Formula	Symmetry	System	experiment	Functional	Remark	CBM depth below vacuum [eV]
BaTlAs	P3m1, no. 156	(11-20) surface plane, 6.9 Å thick layer	-	optB88-vdW	-	2.87
Ga5PAs4	Imm2	(100) surface, 4.0 Å film	-	HSE06@PBE	-	3.38
Li4ZnN2	R-3m, no. 166	(11-20) surface plane, 3.6 Å thick layer	-	LDA	-	2.02
ordered Mg0.4Zn0.6S0.8Se0.2	Cm, no. 8	(0 1 0) surface plane, 3.9 Å thick layer	-	HSE06	-	2.87
CdHgS2	P3m1	(11-20) surface, 4.1 Å film	-	HSE12s	-	3.68
Sc2AsSb	P4/mmm	(110) surface, 11.2 Å film	-	HISS+SOC	doubtful	4.32
hafnia	Pmn2_1, no. 31	(1 0 0) surface plane, 3.4 Å thick layer	HfO2 (phase not stated): electron affinity = 2.7 eV	PBEsol	-	3.22
InGa3Al2N6	P31m, no. 157	(10-10) surface plane, 4.8 Å thick layer	-	r2SCAN	-	4.10
InGaTe3	P2_1/c, no. 14	(0 0 1) surface plane, 11.0 Å thick layer	-	HSEsol+SOC	-	4.13
AgAlS2	Pna21	(010) surface, 15.7 Å film	-	HISS	-	3.46
ordered Cd0.4Zn0.6S0.4Se0.6	R3m, no. 160	(11-20) surface plane, 8.0 Å thick layer	-	HSE06	-	3.71
AgCuF6	R-3, no. 148	(11-20) surface plane, 7.9 Å thick layer	-	HSE06	-	8.90
rhombohedral tungsten disulphide	-	ultrathin sheet, thickness of 3 layers	-	r²SCAN+rVV10	doubtful	4.10
alpha-strontium uranate	-	(11-20) surface plane, 3.9 Å thick layer	-	HSE06	-	1.77
zircon-type EuCrO4	-	(1 1 0) surface plane, 7.7 Å thick layer	-	HISS	-	5.55
titania	Pnma, no. 62	(0 0 1) surface plane, 18.1 Å thick layer	TiO2 (rutile, P42/mnm): electron affinity = 4 eV (single crystal, vacuum-reduced n-type, derived using Au work function 4.9 eV, Au Schottky barrier height)	PBEsol	-	3.97
Sc4N2Se3	C2/m, no. 12	(0 1 0) surface plane, 7.3 Å thick layer	-	r2SCAN	-	3.27
Mg2AgGaSe4	I-42m, no. 121	(1 0 0) surface plane, 8.9 Å thick layer	-	r2SCAN	-	4.57
iridium tetrafluoride	Fdd2, no. 43	(0 1 0) surface plane, 11.9 Å thick layer	-	r2SCAN	-	7.18
ZrPd2O6	P-31m, no. 162	(11-20) surface plane, 7.6 Å thick layer	-	HSE06	-	6.02
RbNaMgO2	C2/c, no. 15	(0 0 1) surface plane, 4.6 Å thick layer	-	PBEsol	-	1.84
RbAgHgSe2	C2/m	(010) surface, 8.8 Å film	-	HSEsol	-	2.79
Tl5BiTe4	C2/m, no. 12	(1 1 0) surface plane, 8.8 Å thick layer	-	mTASK	-	2.51
Hg3SSe2	Cc, no. 9	(0 1 0) surface plane, 6.4 Å thick layer	-	LDA	-	4.78